Calculated properties

* Ag2GeTe2S (Cmc21): HSE06 hybrid DFT theoretical smallest direct gap 0.90 eV
* calcium ferrite-type NaTi2O4, (201) facet: r2SCAN meta-GGA γ_surf 1.08 J m⁻²